Calculations on In2Ca3As4 (Pnnm, #58) with r2SCAN+rVV10 yield an electron density-of-states effective mass of 0.11 m₀, a lightest principal electron mass of 0.11 m₀, a heaviest principal electron mass of 0.15 m₀, a CB to CB+1 separation ΔE at the CBM k-point of 0.24 eV, a density of states effective mass of holes mdh of 0.35 m₀ and a minimum eigenvalue of the hole effective-mass tensor of 0.13 m₀.